regular Si-Si bond + F, near the SiO2/Si0.75Ge0.25(001) interface (Si0.75Ge0.25 strained to Si), in the Si0.75Ge0.25, 1.5 Å away from interface 1 / DFT-HSE06 (remark: one site in one model; the passivant doesn't stay bonded at the defect; the defect moves or rebonds away from this site; its depth differs with its charge; this method missed its lab check) / Fermi contact coupling of 73Ge at the atom carrying the most spin, charge state 0: -108.3 MHz
interstitial H near the Ge(001)/Al2O3 interface, 0.2 Å into the Ge from interface 1, the upper (001) face of Ge against Al2O3, bonded to 1 O at charge +1, bonded to 1 Ge at charge -1 / DFT-HSE06 (remark: one site in one model; this method missed its lab check) / Fermi contact coupling of 73Ge at the atom carrying the most spin, charge state 0: -26.1 MHz
interstitial H near the Ge(110)/GeO2 interface, Δz = 2.4 Å into Ge from interface 2, 2 Ge bonded in the +1 state, 1 Ge in the -1 state / DFT-HSE06 (remark: one site in one model; this method missed its lab check) / Fermi contact coupling of 73Ge at the atom carrying the most spin, charge state 0: -54.5 MHz
interstitial H near the interface of HfO2/SiO2 on Si0.75Ge0.25(001) strained to Si, 1.4 Å into the amorphous SiO2 from interface 4, the lower (001) face of Si0.75Ge0.25 against SiO2, bonded to 1 Si at charge +1, bonded to 1 Si at charge -1 / DFT-HSE06 (remark: one site in one model; its rebonding leaves an atom further out short of a bond; this method missed its lab check) / Fermi contact coupling of 73Ge at the atom carrying the most spin, charge state 0: -104.6 MHz